formula	system	theory	remark	result
La substituting for Si near the a-La2O3/a-SiO2 interface	a-SiO2 side, 0.6 Å from interface 1, site with 4 O nearest neighbors	HISS	one site in one model; shallow levels aren't counted	stable defect charge from VBM to CBM of amorphous La2O3 -1 e
unmodified ruthenium (0001)	ordered monolayer of the carboxylic acid C19H38O2 (R-COOH → RCOO* + ½ H2, R = octadecyl), molecular coverage 4.54 nm⁻², 2 per periodic cell	rev-vdW-DF2	this kind of calculation missed its lab check	film thickness from the topmost atom of the uncoated substrate to the topmost atom of the monolayer, ignoring hydrogen 20.9 Å
aqueous-phase Ge–O hydrolysis of Ge(OH)3-OSiH3, a cluster mimicking the oxide on SiGe, with H3O⁺ as the acid	2 additional explicit water molecules, 1 M etchant, associative mechanism	ωB97M-V/SMD//B3LYP-D4	this method missed its lab check; probably too high, as the hydronium must stay beside the bond	electronic energy of the product complex relative to the isolated reactants -26.9 kJ mol⁻¹
gas-phase reaction SiCl2(NH2)2 + NH3 → SiCl(NH2)3 + HCl	-	ωB97M-V//ωB97X-D3(BJ)	this method missed its lab check on activation energies; the saddle lies below the separated products	enthalpy barrier at 298 K with respect to the free reactants on the singlet potential energy surface 6.9 kJ mol⁻¹